Computed values

Ca2Al2O5 (space group Ima2), Ca vacancy | HSE06 hybrid DFT | emission width at 300 K (electron capture at charge -1): 0.73 eV
Ag₂HgI₄ (space group P4̄2m, tetragonal), Ag vacancy defect, μi fixed by the host's decomposition phases | r²SCAN+rVV10 with HSE06 band edges | formation energy with Fermi level at valence band top (charge 0): 1.08 eV | formation energy with Fermi level at valence band top (charge -1): 1.27 eV
As₂Ba₂Mn₃O₂(112) surface (space group I4/mmm, tetragonal), top layer 3 Mn, then Ba and, on the other side, top layer Ba, then As | r2SCAN meta-GGA | mean surface energy: 1.19 J/m² | mean tensile surface stress averaged over directions: 0.8 N/m
monoclinic HfO2 (space group P21/c), Sc on Hf's site next to interstitial F | HSE06 hybrid DFT (remark: Sc_Hf–F_i(0) can rearrange into a lower defect; the host may rearrange around Sc_Hf–F_i(0); the host may rearrange around Sc_Hf–F_i(-1); Sc_Hf–F_i can rearrange into a lower defect) | transition level above valence band (0/-1): 1.26 eV | transition level below conduction band (0/-1): 4.43 eV
CMgN₂ (space group R3̄m, rhombohedral), N vacancy defect | DD-RSH-CAM | transition level above valence band (+1/0): 5.09 eV | transition level below conduction band (+1/0): 1.65 eV
CsNaTe (space group P4/nmm, tetragonal), H interstitial, under the most favorable growth conditions for the defect | r²SCAN+rVV10 with HSE06 band edges | formation energy with Fermi level at valence band top (charge +1): 0.65 eV | formation energy with Fermi level at valence band top (charge 0): 2.52 eV | formation energy with Fermi level at valence band top (charge -1): 3.60 eV
FK₅O₁₃Si₄Y₂ (space group P2₁/m, monoclinic), F-on-O antisite defect, 2e site at (0.72, 0.25, 0.49), most favorable growth conditions for the defect | r²SCAN with HSE06 band edges | formation energy with Fermi level at valence band top (charge +1): -2.92 eV | formation energy with Fermi level at valence band top (charge 0): 2.52 eV | formation energy with Fermi level at valence band top (charge -1): 6.52 eV
Ga₂Se₃(101) surface (space group I4₁md, tetragonal), top layer half a layer of Ga, then Se, from the bulk band edges | HSE06 hybrid DFT | electron affinity: 3.59 eV
Rb2LiLa(BO3)2 (space group P21/c), (010) surface, ending in 2 O over B, from the bulk band edges | r2SCAN meta-GGA | ionization potential: 5.56 eV
Bi₆O₁₂Se(213̄4) surface (space group R3̄, rhombohedral), top layer 2 O, then 3 O, from the bulk band edges | r2SCAN meta-GGA | electron affinity: 3.40 eV
O₈Sr₂Zr₃ (space group C2/m, monoclinic), interstitial Sr | r²SCAN with HSE06 band edges (remark: further charges may be stable) | emission width at 300 K (hole capture at charge +1): 0.65 eV
C₂TeY₄ (space group R3̄m, rhombohedral) | r²SCAN+rVV10 | exfoliation energy: 100.8 meV/Å² | exfoliation energy: 175 meV/atom | exfoliation energy from a better stacking: 113.8 meV/Å² | layer states at Fermi level: 0.46 per eV per atom | layer work function: 3.66 eV
Ta (space group Im3̄m, cubic), dilute Sn impurity | r2SCAN meta-GGA (remark: it replaces Ta) | heat of solution from its element: -0.32 eV | heat of solution at saturation: 0.55 eV | change of volume: 2.8 Å³ per solute atom | strongest binding with a neighbouring vacancy: 0.35 eV
alpha-quartz O₂Si, Si vacancy defect neighboring a H interstitial | HSE06 hybrid DFT | net spin moment (charge +1): 2 μB | net spin moment (charge 0): 1 μB | net spin moment (charge -2): 1 μB
2H-MoSSe (space group P6₃mc, hexagonal), Se-site F | r²SCAN+rVV10 with HSE06 band edges | transition level above valence band (+1/0): 0.54 eV | transition level below conduction band (+1/0): 0.82 eV | transition level above valence band (0/-1): 1.32 eV | transition level below conduction band (0/-1): 0.04 eV
CdSe₄Zn₃ (space group P4̄m2, tetragonal), Se-on-Zn antisite defect, Wyckoff 1d, x = 0, y = 0, z = 0.5 | r²SCAN+rVV10 with HSE06 band edges | emission width at 300 K (electron capture at charge +1): 0.36 eV